Relaxed structures from a DFT study of the aqueous cleavage of the Si-N bond of Si(OSiH3)(NH2)2-NHSiH3 (a cluster model of silicon oxynitride) by F⁻ with NH4⁺; 3 further explicit waters, its parts already together

They can include metastable forms and fragments. Learned potentials proposed many of the starting structures.

The reactants' complex (1 F, 21 H, 4 N, 4 O and 3 Si atoms, singlet), relaxed in B3LYP-D4 in a continuum of water:
33
pbc="F F F"
N 0.253 -0.114 1.997
Si -0.616 0.843 0.852
N 0.524 2.014 0.297
O -1.975 1.523 1.49
Si -2.871 1.874 2.818
N -1.223 -0.09 -0.44
Si -2.876 -0.295 -0.897
F 0.844 -1.537 -1.878
N 2.352 0.625 -1.541
O -0.654 -2.779 -3.604
O 4.138 -0.706 0.313
O 1.784 -2.06 0.541
H -0.3 -0.755 2.568
H 0.916 0.371 2.604
H 1.101 2.47 1.006
H 0.154 2.733 -0.326
H -4.304 1.815 2.447
H -2.596 0.894 3.899
H -2.545 3.238 3.303
H -0.533 -0.619 -0.993
H -3.707 -0.859 0.2
H -2.913 -1.237 -2.044
H -3.519 0.978 -1.315
H 1.777 -0.214 -1.824
H 1.761 1.214 -0.906
H 3.176 0.286 -1.01
H 2.648 1.165 -2.359
H -1.564 -2.543 -3.371
H -0.092 -2.298 -2.937
H 3.34 -1.285 0.439
H 4.829 -1.294 -0.027
H 1.42 -1.956 -0.376
H 1.272 -1.401 1.073

The products' complex (1 F, 21 H, 4 N, 4 O and 3 Si atoms, singlet), relaxed in B3LYP-D4 in a continuum of water:
33
pbc="F F F"
N 1.186 1.884 -0.951
Si -0.456 1.507 0.1
N -0.558 3.176 0.467
O -1.125 0.899 -1.327
Si -2.693 0.527 -1.687
N 1.343 -2.008 -0.607
Si 0.11 -3.177 -0.25
F -1.893 1.177 0.98
N -0.623 -1.162 2.86
O 3.098 0.582 1.608
O 0.623 -0.663 -3.004
O 0.458 0.416 0.959
H 1.938 2.273 -0.374
H 1.019 2.546 -1.714
H 0.098 3.888 0.164
H -1.305 3.552 1.042
H -3.592 1.681 -1.439
H -2.723 0.199 -3.134
H -3.178 -0.648 -0.926
H 1.283 -1.148 -0.049
H 0.189 -3.783 1.108
H 0.208 -4.276 -1.242
H -1.201 -2.497 -0.374
H 0.027 -1.889 3.166
H 2.308 -2.342 -0.618
H -1.469 -1.639 2.54
H -0.885 -0.631 3.694
H 2.134 0.55 1.391
H 3.201 1.378 2.15
H 1.561 1.034 -1.381
H 0.94 -1.202 -2.235
H -0.001 -0.146 1.669
H -0.02 -0.06 -2.584

An intermediate (1 F, 21 H, 4 N, 4 O and 3 Si atoms, singlet), relaxed in B3LYP-D4 in a continuum of water:
33
pbc="F F F"
N -1.21 0.985 -0.338
Si -0.058 -0.434 0.371
N 1.335 0.583 0.086
O -0.848 -0.228 1.835
Si -0.639 -0.841 3.342
N -0.702 -1.583 -0.761
Si -0.404 -3.285 -0.762
F 0.966 -1.668 1.041
N 1.225 -0.458 -3.27
O -0.322 1.787 -3.043
O -0.916 3.321 1.534
O 1.566 2.345 2.235
H -0.988 1.266 -1.311
H -2.195 0.708 -0.32
H 1.289 1.278 -0.657
H 2.231 0.102 0.034
H -1.646 -0.196 4.222
H 0.714 -0.536 3.874
H -0.853 -2.31 3.38
H -1.433 -1.276 -1.401
H -0.751 -3.957 0.517
H 1.005 -3.632 -1.084
H -1.264 -3.872 -1.825
H 1.196 -0.994 -4.139
H 0.835 -1.051 -2.532
H 2.211 -0.308 -3.045
H -1.14 1.83 0.253
H 0.253 0.974 -3.203
H -0.991 1.767 -3.743
H -0.048 3.009 1.891
H -1.547 3.179 2.256
H 1.599 1.836 3.058
H 1.527 1.66 1.506

An intermediate (1 F, 21 H, 4 N, 4 O and 3 Si atoms, singlet), relaxed in B3LYP-D4 in a continuum of water:
33
pbc="F F F"
N 1.429 -0.363 -0.853
Si 0.403 -1.155 0.356
N -1.188 -0.455 0.713
O 1.165 -0.26 1.671
Si 1.285 1.233 2.282
N 0.89 -2.659 1.09
Si 1.752 -2.803 2.569
F -0.369 -2.045 -0.994
N 0.51 2.094 -1.796
O -3.038 1.281 -2.576
O -1.818 1.995 -0.249
O -1.199 -0.733 -3.252
H 1.558 -0.888 -1.718
H 2.348 -0.095 -0.501
H -1.973 -0.991 0.346
H -1.351 -0.304 1.708
H 2.342 1.259 3.328
H 1.643 2.239 1.241
H 0.011 1.686 2.911
H 0.636 -3.521 0.614
H 3.114 -2.204 2.559
H 1.937 -4.264 2.815
H 1.043 -2.265 3.761
H -0.354 2.301 -1.253
H 0.289 2.048 -2.795
H 1.211 2.824 -1.639
H 0.88 1.139 -1.452
H -2.709 1.588 -1.695
H -3.926 0.933 -2.409
H -2.173 2.529 0.476
H -1.561 1.092 0.148
H -0.93 -1.179 -2.422
H -1.856 -0.055 -2.983

An intermediate (1 F, 21 H, 4 N, 4 O and 3 Si atoms, singlet), relaxed in B3LYP-D4 in a continuum of water:
33
pbc="F F F"
N -0.514 0.699 0.894
Si -0.14 1.097 -0.758
N 1.36 1.862 -1.203
O -1.208 0.549 -1.923
Si -2.58 1.12 -2.621
N 0.764 -0.704 -0.966
Si -0.314 -2.128 -1.148
F -0.933 2.612 -0.616
N 0.555 -1.864 2.988
O 2.598 -1.022 1.277
O -3.17 -0.209 1.248
O 2.829 1.794 1.227
H -2.23 0.062 1.067
H -0.669 1.501 1.502
H 2.343 1.884 0.362
H 2.032 1.383 -1.798
H -3.618 1.442 -1.612
H -2.307 2.33 -3.436
H -3.094 0.05 -3.512
H 1.341 -0.652 -1.814
H -1.495 -1.972 -0.282
H 0.455 -3.322 -0.721
H -0.684 -2.259 -2.57
H 0.913 -2.638 3.554
H -0.254 -2.228 2.479
H 0.195 -1.168 3.646
H 1.298 2.839 -1.484
H 2.716 -0.051 1.376
H 1.884 -1.283 1.925
H 0.056 0.017 1.389
H -3.309 -0.984 0.684
H 1.449 -0.851 -0.194
H 3.731 2.094 1.041
